Calculated properties

With HISS, we obtain for a Sb atom occupying a N lattice site (SbN) in beta-Si3N4 [P63/m, hexagonal] (N site with 3 Si ligands, mean bond length 1.74 Å, net spin moment 0 μB when the charge is +2 and 1 μB when it is +1, metastable geometry at charge +2) (remark: it has rearranged away from the named sites; one charge is never the lowest (negative U); such values missed their lab check) a vertical emission energy for radiative capture of an electron by the defect in charge state +2 of 2.97 eV, a vertical absorption energy for exciting an electron from the defect at charge +1 to the conduction band of 5.61 eV, an E_em for hole capture at q = +1 (vertical, if radiative) of 1.01 eV and a vertical optical ionization energy, hole to the valence band, initial charge state +2 of 3.65 eV.

Calculations on interstitial F in monoclinic HfO2 [P21/c] (net spin 1 μB at charge 0 and 0 μB at charge -1, in a metastable form at charge -1) with DFT-HSE06 (remark: such energies were too low in their lab check) yield a vertical emission energy for radiative capture of an electron by the defect in charge state 0 of 2.11 eV and a vertical absorption energy for exciting an electron from the defect at charge -1 to the conduction band of 5.52 eV.